According to HISS, a Si vacancy near the interface of HfO2/SiO2 on Si(110) (0.8 Å into the Si from interface 1, the upper (110) face of Si against SiO2, at a site bonded to 1 O + 3 Si) (remark: one site in one model; shallow levels aren't counted; includes a wider rearrangement of the stack) has a stable charge state at the Si VBM of 1 e and an equilibrium charge state at EF = EC in Si of 0.00 e.
According to HSE06, Cr_Zn in zinc-blende ZnSe (space group F-43m, #216) (net spin moment: 4 μB for charge 0, 5 μB for charge -1) has a (0/-) charge transition level above the VBM of 2.14 eV and a (0/-) charge transition level below the CBM of 0.28 eV. When ZnSe (F-43m) is measured, the defect level above the valence band is 2.26 eV (for Cr, acceptor (-/0), substitutional on cation site).
According to optB88-vdW//rev-vdW-DF2, CH3OH* → CH3O* + H* on Mo(321) precovered with 7.2 Cl/nm² (slab cell with a surface area of 1.11 nm²) (remark: not checked against measurements) has a ΔE_rxn (species adsorbed separately) of -1.13 eV.
According to LAK on r²SCAN geometries, an O atom (bonded to 1 In and 3 Zn; 1.68 Å from the defect) at an O vacancy holding two H (charge +2; as one H on metal and a hydroxyl; the missing O was bonded to 1 In and 3 Zn; nearest metals Zn at 1.9 Å, Zn at 2.0 Å, In at 2.2 Å, Zn at 2.2 Å and Zn at 2.8 Å) in a-InZnO (In:Zn = 1:2) (remark: such values missed their lab check; a learned potential made the glass) has an electric quadrupole coupling constant C_Q of the O-17 nucleus of -1.72 MHz.
According to r2SCAN, Cu on Ag's site in Ag (space group Fm-3m) has a partial charge on copper from Bader analysis of 0.12 e, a Cu magnetic moment of 0 Bohr magnetons and a minimum Cu-Ag distance of 2.85 Å.
According to optB88-vdW//rev-vdW-DF2, splitting of CHCC* into CH* + C2* on the mixed silicon/titanium-terminated Ti5Si3(0001) surface (remark: the same calculation in rev-vdW-DF2 missed its lab check; the program warned about an electronic state) has a forward activation barrier from the adsorbed reactant of 1.38 eV.
According to binary-encounter-Bethe (BEB) theory on G0W0 levels//ωB97X-D3(BJ), gaseous Ti(allyl)Cl3 (name: (allyl)trichlorotitanium) (remark: not checked against measurements) has a 10 eV total electron ionisation (EI) cross-section of 0.0875 Å², a 12 eV total electron ionisation (EI) cross-section of 0.554 Å², a 15 eV total electron ionisation (EI) cross-section of 3.35 Å², a 20 eV total electron ionisation (EI) cross-section of 8.43 Å², a 30 eV total electron ionisation (EI) cross-section of 15.3 Å² and a 50 eV total electron ionisation (EI) cross-section of 20.7 Å².
At the RPBE//r²SCAN+rVV10 level, the reaction NH2* + H* → NH* + H2(g) (elimination from an adsorbed fragment; the group's H leaves with the other site's H, and its N atom bonds to that site) at two bonded surface atoms (In-NH2 and N-H) on otherwise bare InN(10-10) (in-plane supercell area 1.61 nm²) (remark: not checked against measurements; a higher saddle may lie on the way; the surface rearranged as it relaxed) shows a barrier height of 3.90 eV and a reverse reaction barrier measured from an intermediate of 0.70 eV.
At the r²SCAN+rVV10 level, the reaction Ta-O-H* + GaMe3 → Ta-O-GaMe2* + CH4 (next cycle's ligand exchange; following O-H* + TaCl5 → O-TaCl4* + HCl and then O-TaCl4* + H2O → O-TaCl3(OH)* + HCl and then O-TaCl3(OH)* + H2O → O-TaCl2(OH)2* + HCl and then O-TaCl2(OH)2* + H2O → O-TaCl(OH)3* + HCl and then O-TaCl(OH)3* + H2O → O-Ta(OH)4* + HCl; the grafted Ta is bonded to one O and one OH of the surface) on α-cristobalite SiO2(101) with 4.9 single silanols per nm² (1.63 nm² cell) shows an E_HOMO − E_vac of the slab before the reaction step of -7.53 eV and a slab LUMO energy relative to vacuum before the reaction step of -1.79 eV.
According to ωB97M-V/SMD//B3LYP-D4, HF2⁻ attack on a ScF2(H2O)-NHSc(OH)2(H2O) cluster representing ScN with Sc–N bond rupture in aqueous medium (3 extra explicit H2O, [etchant] = 1 M, incoming ligand coordinates to the metal first) (remark: this method missed its lab check; the change with temperature is unreliable; the metal has fewer neighbors than in many solids, so may react far more easily than its film; the metal may hold too few waters; ωB97M-V's barriers on metals are below measured ones; forms with a further bridge, which can be much lower, were left out) has a Gibbs free energy of activation ΔG‡ at 80 °C for the greatest climb from the reactants or any previously reached minimum of 48.6 kJ/mol and a log10(k_Eyring/s⁻¹) per bond at 80 °C with 1 mol/L etchant of 5.7.
At the r2SCAN level, vacancy-trapped fluorine in gold (space group Fm-3m, #225) (F coordination: 12 Au, incl. E_f(vacancy), F source: F2 gas) (remark: not checked against measurements) shows a solution energy without ZPE correction of -1.13 eV.
According to LAK on r²SCAN geometries, an O atom (bonded to 4 In; 2.46 Å from the defect) at interstitial H (charge +1; as a hydroxyl; nearest metals In at 2.6 Å, Zn at 2.6 Å, In at 2.7 Å, In at 2.7 Å and In at 3.0 Å) in a-InZnO (In:Zn = 2:1) (remark: such values missed their lab check; a learned potential made the glass; includes a lasting rearrangement of the glass) has an electric quadrupole coupling constant C_Q of the O-17 nucleus of -1.99 MHz.
At the r2SCAN level, an O vacancy with added F near the interface of SiO2 on Si0.5Ge0.5(001) strained to Si (0.3 Å into the Si0.5Ge0.5 from interface 1) (remark: one site in one model; not checked against measurements) shows a passivation energy referenced to molecular F2 (negative = exothermic, EF at mid-gap of Si0.5Ge0.5) of -3.67 eV and a passivation ΔE (exothermic negative) for reaction with HF giving off 1/2 H2, Fermi level at gap center of Si0.5Ge0.5 of -0.85 eV.
At the r²SCAN ΔSCF on r²SCAN+rVV10 geometries level, a Ta atom (in C8H19N2Ta; bonded to 2 N, and to 3 O of the surface) of the adsorbed product of the step O-H* + O-Ta(NtBu)(NEt2)2* → (O)2Ta(NtBu)(NEt2)* + HNEt2 (earlier: Ta(NtBu)(NEt2)3 binds at O-H and loses NEt2 as HNEt2) on a-InGaZnO4 with OH coverage of 6.9 nm⁻² (adsorbed at an areal density of 0.86/nm²) (remark: its lab check passed, but had no case like this; one small patch, and a learned potential made the glass; the surface is metastable, as it has a lower form; its calibration, in a metal, may not carry over; the product may have lower forms; less sure for a transition metal in a compound) shows a Ta 4f7/2 binding energy (referenced to the vacuum level of the adsorbate-free surface, calibrated to one measured line) of 28.80 eV.
According to r2SCAN, the 36 Zn atoms in a-In–Ga–Zn–O with cation ratio In:Ga:Zn = 1:1:2 (defect-free, melt-quenched sample 7) (remark: such values missed their lab check; a learned potential made the glass) has a mean absolute ⁶⁷Zn NQCC (C_Q) over all Zn nuclei of 24.8 MHz and an average absolute ⁶⁷Zn NQCC (C_Q) across the 33 sites bonded to 4 O atoms of 24.4 MHz.
At the rev-vdW-DF2 level, the reaction Zn(C2H5)2* → Zn(C2H5)* + C2H5* on Ir(111) precovered with 1.9 hfac per nm² (1.61 nm² cell, hfac: hexafluoroacetylacetonate) (remark: this method missed its lab check on clean surfaces' barriers; the clean surface's cell may differ in width; further bonds break past the saddle) shows a TS energy shift, covered minus clean surface, gas-referenced of 0.04 eV.